At the r2SCAN meta-GGA level, an O atom (neighbours Ga at 1.88 Å (which has 3 O), Zn at 1.97 Å (4 O), Zn at 2.03 Å (5 O), In at 2.20 Å (5 O); 3.29 Å from the defect) at an O vacancy holding one H (charge 0; as H on metal; the missing O was bonded to 1 In, 1 Ga and 2 Zn; nearest metals Zn at 2.0 Å, Zn at 2.0 Å, Ga at 2.5 Å, In at 2.6 Å and Ga at 3.3 Å) in amorphous InGaZnO4 (remark: a learned potential made the glass; this form is never the stable one in HSE06) shows a spin-up minus spin-down s-electron count in the atomic PAW sphere of 0.006 electrons and a p component of the local spin magnetization in the PAW sphere of 0.049 electrons.